Computed values

At the r²SCAN+rVV10 level, BaFe2Se3 (Pm) shows an average second-order on-site IFC of Ba atoms of 38 N/m, an average second-order on-site IFC of Fe atoms of 147 N/m and an average second-order on-site IFC of Se atoms of 110 N/m.
According to r2SCAN, ZnIrAsO6 (P-31c) has an average second-order on-site IFC of Zn atoms of 81 N/m, an average second-order on-site IFC of Ir atoms of 708 N/m, an average second-order on-site IFC of As atoms of 414 N/m and an average second-order on-site IFC of O atoms of 241 N/m.
At the r2SCAN level, Sr2InNbO6 (P2_1/c) shows an average second-order on-site IFC of Sr atoms of 106 N/m, an average second-order on-site IFC of In atoms of 282 N/m, an average second-order on-site IFC of Nb atoms of 460 N/m and an average second-order on-site IFC of O atoms of 177 N/m.
According to r²SCAN+rVV10, Cs2Pd3Se4 (Fmmm) has an average second-order on-site IFC of Cs atoms of 27 N/m, an average second-order on-site IFC of Pd atoms of 165 N/m and an average second-order on-site IFC of Se atoms of 124 N/m.
At the r2SCAN level, quartz-type GeO2 shows an average second-order on-site IFC of Ge atoms of 602 N/m and an average second-order on-site IFC of O atoms of 315 N/m.
According to r2SCAN, BeSiAsP (I212121) has an average second-order on-site IFC of Be atoms of 138 N/m, an average second-order on-site IFC of Si atoms of 244 N/m, an average second-order on-site IFC of As atoms of 210 N/m and an average second-order on-site IFC of P atoms of 212 N/m.
According to r2SCAN, Li4RuTcO6 (C2) has an average second-order on-site IFC of Li atoms of 55 N/m, an average second-order on-site IFC of Ru atoms of 497 N/m, an average second-order on-site IFC of Tc atoms of 488 N/m and an average second-order on-site IFC of O atoms of 204 N/m.
According to r²SCAN+rVV10, Ag2TeSeS2 (Cc) has an average second-order on-site IFC of Ag atoms of 44 N/m, an average second-order on-site IFC of Te atoms of 172 N/m, an average second-order on-site IFC of Se atoms of 99 N/m and an average second-order on-site IFC of S atoms of 102 N/m.